[PBEsol] Sc2MnTiO6 (R3): maximum atom-resolved spin moment = 4.019 μ_B